## ordered CuSe1.5S0.5 (space group Pm, No. 6)
r2SCAN results
C11: 138 GPa
C12: 48.8 GPa
C13: 68.3 GPa
C22: 105 GPa
C23: 56.0 GPa
C33: 95.2 GPa